DFT results

Compound & Symmetry & System & Method & Remark & Result \\
\hline
LaYO$_{2}$(CN$_{2}$) & P3m1 & calculated at 300 K & DFT-r2SCAN & - & lattice thermal conductivity (a) 5.8 W/(m K); lattice thermal conductivity (b) 5.8 W/(m K); lattice thermal conductivity (c) 3.3 W/(m K) \\
CaSnIrO$_{6}$ & P$\bar{3}$1c & calculated at 300 K & DFT-r2SCAN & - & lattice thermal conductivity 7.3 W/(m K); isotopically pure lattice thermal conductivity 7.4 W/(m K); lattice thermal conductivity in 100 nm grains 4.9 W/(m K); lattice thermal diffusivity 3.1 mm²/s; isochoric heat capacity 2.36 MJ/(m³ K); heat capacity weighted anharmonic linewidth percent of frequency 1.4 \\
CsO$_{2}$Sm & P6$_{3}$/mmc, #194 & at a temperature of 600 K & DFT-r2SCAN & - & lattice thermal conductivity 2.9 W/(m K); isotopically pure lattice thermal conductivity 2.9 W/(m K); lattice thermal conductivity in 100 nm grains 2.4 W/(m K); lattice thermal diffusivity 1.4 mm²/s; isochoric heat capacity 2.06 MJ/(m³ K); heat capacity weighted anharmonic linewidth percent of frequency 5.9 \\
Ca$_{2}$ScOsO$_{6}$ & P2$_{1}$/c & calculated at 300 K & DFT-r2SCAN & - & lattice thermal conductivity (a) 6.4 W/(m K); lattice thermal conductivity (b) 6.4 W/(m K); lattice thermal conductivity (c) 6.9 W/(m K) \\
alpha-praseodymium metaborate & - & calculated at 600 K & DFT-r2SCAN & - & lattice thermal conductivity 3.6 W/(m K); isotopically pure lattice thermal conductivity 3.7 W/(m K); lattice thermal conductivity in 100 nm grains 3.3 W/(m K); lattice thermal diffusivity 1.1 mm²/s; isochoric heat capacity 3.26 MJ/(m³ K); heat capacity weighted anharmonic linewidth percent of frequency 3.5 \\
RuP$_{3}$ & P$\bar{1}$ & calculated at 300 K & DFT-r2SCAN & - & lattice thermal conductivity 32 W/(m K); isotopically pure lattice thermal conductivity 34 W/(m K); lattice thermal conductivity in 100 nm grains 14 W/(m K); lattice thermal diffusivity 15 mm²/s; isochoric heat capacity 2.20 MJ/(m³ K); heat capacity weighted anharmonic linewidth percent of frequency 0.24 \\
Ca$_{2}$ZnO$_{3}$ & Cmc2$_{1}$ & calculated at 600 K & DFT-r2SCAN & - & lattice thermal conductivity 5.5 W/(m K); isotopically pure lattice thermal conductivity 5.5 W/(m K); lattice thermal conductivity in 100 nm grains 4.3 W/(m K); lattice thermal diffusivity 2.0 mm²/s; isochoric heat capacity 2.68 MJ/(m³ K); heat capacity weighted anharmonic linewidth percent of frequency 4.8 \\
NaNiIO$_{6}$ & P312 & calculated at 300 K & DFT-r2SCAN & - & lattice thermal conductivity 13 W/(m K); isotopically pure lattice thermal conductivity 13 W/(m K); lattice thermal conductivity in 100 nm grains 8.6 W/(m K); lattice thermal diffusivity 5.3 mm²/s; isochoric heat capacity 2.43 MJ/(m³ K); heat capacity weighted anharmonic linewidth percent of frequency 1.0 \\
BiGeSbO6 & P-31c & at 600 K & DFT-r2SCAN & - & lattice thermal conductivity 3.3 W/(m K); isotopically pure lattice thermal conductivity 3.3 W/(m K); lattice thermal conductivity in 100 nm grains 2.9 W/(m K); lattice thermal diffusivity 1.1 mm²/s; isochoric heat capacity 2.99 MJ/(m³ K); heat capacity weighted anharmonic linewidth percent of frequency 3.1 \\
BaNb2O6 & C2/m & at 300 K & DFT-r2SCAN & - & lattice thermal conductivity (a) 3.1 W/(m K); lattice thermal conductivity (b) 5.1 W/(m K); lattice thermal conductivity (c) 2.2 W/(m K) \\
CdInPS & R3m & calculated at 300 K & r2SCAN+rVV10 & - & lattice thermal conductivity 17 W/(m K); isotopically pure lattice thermal conductivity 18 W/(m K); lattice thermal conductivity in 100 nm grains 7.1 W/(m K); lattice thermal diffusivity 11 mm²/s; isochoric heat capacity 1.50 MJ/(m³ K); heat capacity weighted anharmonic linewidth percent of frequency 0.63 \\
MgMnSbO6 & P-31c & at 600 K & r2SCAN+U & metallic, and in good metals electrons carry most of the heat; the lattice part leaves out scattering by electrons, so may be too high & lattice thermal conductivity (a) 3.0 W/(m K); lattice thermal conductivity (b) 3.0 W/(m K); lattice thermal conductivity (c) 2.0 W/(m K) \\
CaLaAsTe & R3m & calculated at 600 K & r2SCAN+rVV10 & - & lattice thermal conductivity (a) 2.9 W/(m K); lattice thermal conductivity (b) 2.9 W/(m K); lattice thermal conductivity (c) 2.2 W/(m K) \\
Cu$_{4}$PtO$_{5}$ & P2/m & calculated at 300 K & DFT-r2SCAN & - & lattice thermal conductivity 32 W/(m K); isotopically pure lattice thermal conductivity 33 W/(m K); lattice thermal conductivity in 100 nm grains 16 W/(m K); lattice thermal diffusivity 11 mm²/s; isochoric heat capacity 2.91 MJ/(m³ K); heat capacity weighted anharmonic linewidth percent of frequency 0.80 \\
MgBeS$_{2}$ & Cm & calculated at 300 K & DFT-r2SCAN & - & lattice thermal conductivity (a) 18 W/(m K); lattice thermal conductivity (b) 26 W/(m K); lattice thermal conductivity (c) 21 W/(m K) \\
FeO (iron(II) oxide) & C2/c & calculated at 600 K & r2SCAN+U & - & lattice thermal conductivity 4.6 W/(m K); isotopically pure lattice thermal conductivity 4.6 W/(m K); lattice thermal conductivity in 100 nm grains 3.8 W/(m K); lattice thermal diffusivity 1.2 mm²/s; isochoric heat capacity 3.84 MJ/(m³ K); heat capacity weighted anharmonic linewidth percent of frequency 8.0 \\